First-principles data

[r2SCAN+rVV10] monoclinic C7H6AgF3N4O3S(100) (#4), terminated by CO over F: perpendicular relaxation of the outermost oxygen atoms away from the slab's central plane = -0.60 Å, perpendicular relaxation of the outermost carbon atoms away from the slab's central plane = 0.13 Å
[DFT (r2SCAN)] Ca2RuO4 (P21/c), (100) surface, ending in O over Ca: perpendicular relaxation of the outermost oxygen atoms away from the slab's central plane = -0.02 Å
[DFT (r2SCAN)] BaPdIn2 (Cmcm), (010) surface, ending in Ba over 2 In: perpendicular relaxation of the outermost barium atoms away from the slab's central plane = -0.33 Å
[DFT (r2SCAN)] C40 TaGe2 (P6422), (0001) surface, ending in TaGe2 over TaGe2: perpendicular relaxation of the outermost tantalum atoms away from the slab's central plane = -0.13 Å, perpendicular relaxation of the outermost germanium atoms away from the slab's central plane = 0.23 Å
[r2SCAN+rVV10] monoclinic Sc4GeTe4(101) (#12), terminated by Sc4GeTe4 over Sc4GeTe4: perpendicular relaxation of the outermost germanium atoms away from the slab's central plane = -0.01 Å
[DFT (r2SCAN)] cubic WMo(110) (#227), terminated by WMo over WMo: perpendicular relaxation of the outermost tungsten atoms away from the slab's central plane = -0.09 Å, perpendicular relaxation of the outermost molybdenum atoms away from the slab's central plane = -0.07 Å
[r2SCAN+U] orthorhombic Co2(TeO3)F2(001) (#62), terminated by Te over 2 O (out of O2F2), 2 F (out of O2F2), O and 2 Co: perpendicular relaxation of the outermost tellurium atoms away from the slab's central plane = -0.23 Å
[DFT (r2SCAN)] cubic Mg2C (dimagnesium carbide) (#225), (110)-oriented surface, terminated by half a plane of Mg2C over Mg2C: perpendicular relaxation of the outermost magnesium atoms away from the slab's central plane = -0.04 Å, perpendicular relaxation of the outermost carbon atoms away from the slab's central plane = -0.18 Å
[DFT (r2SCAN)] rhombohedral YNi3Al9(0001) (#155), terminated by half a plane of Al over 3 Al and 3 Ni: perpendicular relaxation of the outermost aluminum atoms away from the slab's central plane = -0.12 Å
[DFT (r2SCAN)] hexagonal Ba3ZnTiWO9(10-10) (#186), terminated by half a plane of Ba2Zn2 over O: perpendicular relaxation of the outermost barium atoms away from the slab's central plane = -0.16 Å, perpendicular relaxation of the outermost zinc atoms away from the slab's central plane = -0.61 Å
[DFT (r2SCAN)] hexagonal V5P3(10-12) (#193), terminated by P over V: perpendicular relaxation of the outermost phosphorus atoms away from the slab's central plane = 0.04 Å
[DFT (r2SCAN)] orthorhombic BaH2TeO2F4(110) (#31), terminated by half a plane of H2F2 over F: perpendicular relaxation of the outermost hydrogen atoms away from the slab's central plane = 0.24 Å, perpendicular relaxation of the outermost fluorine atoms away from the slab's central plane = 0.45 Å